First-principles data

Crystal & Symmetry & System & Functional & Remark & Solution energy (against bulk Fe and bulk Ir) [eV] \\
\hline
IrAl & #221 & Fe_Ir & RPBE on r2SCAN geometries & not checked against measurements; may not be converged with the cell's size & 0.68 \\